Computed values

V_OH defect (one H inside an O vacancy) in a-In-W-Zn-O with In:W:Zn = 3:1:2, charge +1, with H bonded to Zn at 1.66 Å, Zn at 1.68 Å, and 2.48 Å from the nearest O
functional: r2SCAN
remark: a learned potential made the glass; this method's wavenumbers just missed their lab check
frequency of the highest harmonic H mode: 1416 cm-1
net charge on H by Bader partitioning: -0.42 e

V_OH defect (one H inside an O vacancy) in a-In-Al-Zn-O with In:Al:Zn = 3:1:2, charge -1, with H bonded to In at 1.74 Å, and 2.54 Å from the nearest O
functional: r2SCAN
remark: a learned potential made the glass; this method's wavenumbers just missed their lab check
frequency of the highest harmonic H mode: 1740 cm-1
net charge on H by Bader partitioning: -0.39 e